First-principles data

[HSE06] monoclinic As4 Ga1 In7 Sb4 (space group Pm), As-site Se (Se_{As}) (site 4 of 4), 1-in-8 replacement (remark: doubtful: it includes the strain energy of another functional's geometry): substitution energy = -0.09 eV
[MACE-MPA-0 (machine-learned potential)] ScPtNiGa (space group P63mc): shear modulus (Hill average) = 47.82 GPa, Young's modulus (Hill average) = 127.4 GPa, elastic constant C11 = 195.8 GPa, elastic constant C12 = 108.8 GPa, elastic constant C13 = 84.46 GPa, elastic constant C33 = 191.1 GPa
[MACE-MPA-0 (machine-learned potential)] cubic Co5 Hf1 (space group F-43m), neutral Hf-site vacancy (V_{Hf}), supercell of 24 atoms, under cobalt-rich conditions: formation energy = 3.71 eV
[HSE06] tetragonal Al1 Bi1 Pt2 Zr2 (space group I-42d), (110) surface plane, thickness t = 6.7 Å: work function = 3.95 eV
[HSEsol] orthorhombic Pd5 Si1 (space group Cmcm), Si-site Pb (Pb_{Si}), 1-in-6 replacement: density of states within about 0.4 eV of the Fermi level = 0.442 states/eV per atom
[HSE06] AgGa7 (space group Fm-3m), neutral H interstitial, 32-atom cell (remark: doubtful): density of states within about 0.4 eV of the Fermi level = 0.328 states/eV per atom
[PBEsol] orthorhombic Ge1 Ni1 Si1 Ti1 (space group Pmn21), (100) surface plane, thickness t = 7.7 Å: work function = 4.36 eV
[r2SCAN] orthorhombic Au1 Nb5 (space group Cmmm), (100) surface plane, thickness t = 9.2 Å: mean distance to the nearest neighbour = 2.776 Å, distance between the film's outermost nuclei = 7.064 Å, shortest distance between two atoms = 2.739 Å
[BEEF-vdW] tetragonal Ba1 Pd1 Te1 (space group I41md) (remark: doubtful: it includes the strain energy of another functional's geometry): formation energy = -1.21 eV per atom
[PBEsol] La4RuCu2Au (space group Pmm2): longitudinal speed of sound in a polycrystal = 3.219 km/s, transverse speed of sound in a polycrystal = 1.430 km/s, elastic Debye temperature = 165.7 K
[rVV10] trigonal Hf3 S6 Se4 Zr2 (space group P3m1): computed gap between filled and empty levels = 0.186 eV
[MACE-MPA-0 (machine-learned potential)] ZrO2 (space group P42/nmc), Cd substituting for Zr, 1 in 16: substitution energy = 8.90 eV
[HSE06] Th2N2Se (space group P-3m1), S substituting for Se, 1 in 6 (remark: doubtful: it includes the strain energy of another functional's geometry): substitution energy = -0.19 eV
[HSE06] hexagonal Au1 Hf2 N1 (space group P63/mmc): density of states within about 0.4 eV of the Fermi level = 0.337 states/eV per atom
[r2SCAN] cubic Al1 Co3 (space group Fm-3m), (110) surface plane, thickness t = 7.9 Å: work function = 4.96 eV
[optB86b-vdW] rhombohedral Bi2 Pb1 S4 (space group R-3m), neutral Bi interstitial (Bi_{i}), 28-atom supercell, referenced to the pure elements (remark: doubtful: it includes the strain energy of another functional's geometry): formation energy = 2.33 eV
[HSE12s] hexagonal Ni2 Sb1 Sn1 (space group P-6m2), (11-20) surface plane, thickness t = 3.9 Å: computed band gap = 0.00 eV
[rMS-RPBEl] In2Te3 (space group R-3c), (10-11) surface, 6.1 Å film: electron affinity = 4.42 eV
[HSE06] hexagonal Na1 P1 Zn1 (space group P63/mmc), Zn-site Li (Li_{Zn}), 1-in-8 replacement: computed gap between filled and empty levels = 0.000 eV
[HSE06] D0c Pt3Al, Al-site Fe (Fe_{Al}), 1-in-8 replacement: substitution energy = 1.75 eV
[BLYP] orthorhombic Hf1 Mo1 N2 (space group Pnma), (100) surface plane, thickness t = 10.9 Å (remark: doubtful: it includes the strain energy of another functional's geometry): surface energy = 2.51 J/m²
[HSE06+D3(BJ)] trigonal S6 Ti1 Zr2 (space group P-3m1), neutral S-site vacancy (V_{S}) (site 1 of 3), 36-atom supercell, referenced to the pure elements (remark: doubtful: it includes the strain energy of another functional's geometry): formation energy = 2.52 eV
[r²SCAN+SOC] rhombohedral Au1 Mg1 Y4 Zn2 (space group R-3m), neutral Y on the Mg site (Y_{Mg}), 32-atom supercell, referenced to the pure elements (remark: doubtful: it includes the strain energy of another functional's geometry): formation energy = 1.25 eV
[r²SCAN+SOC] tetragonal Au3 Bi1 Mg2 (space group P4/mmm), (110) surface plane, thickness t = 7.1 Å: work function = 4.11 eV
[HSE06] hexagonal Rh2 Sr1 (space group P63/mmc), (10-10) surface plane, thickness t = 4.7 Å (remark: doubtful: it includes the strain energy of another functional's geometry): surface energy = 1.04 J/m²
[r2SCAN] orthorhombic Co2 Ni1 Pd6 (space group Fmmm), (100) surface plane, thickness t = 7.6 Å: work function = 4.82 eV
[r²SCAN+D3(BJ)] YCu4Ga8 (space group C2/m), neutral Ga-on-Cu antisite, 26-atom cell, from the pure elements: formation energy = 1.19 eV
[PBEsol] monoclinic Cs1 Cu2 Na2 P2 Rb1 (space group Pm): mean distance from Cs to its 14 nearest neighbours = 3.706 Å, mean distance from Rb to its 14 nearest neighbours = 3.703 Å
[rigid-ion Morse (force field)] orthorhombic Ca2 Mg1 O3 (space group Immm), (001) surface plane, thickness t = 9.8 Å: surface energy = 1.51 J/m²
[LDA] NaHS (space group R3m): computed band gap = 2.88 eV
[HSE06] delta-Pd2Al3, Al-site W (W_{Al}) (6-fold site), doped with 5.56% tungsten: density of states within about 0.4 eV of the Fermi level = 0.287 states/eV per atom
[vdW-DF-cx] FeIr6Pt (space group P4/mmm), neutral Pt vacancy, 32-atom cell: density of states within about 0.4 eV of the Fermi level = 1.205 states/eV per atom, spin polarisation near the Fermi level = 11.75 %, largest spin moment on one atom = 2.335 μB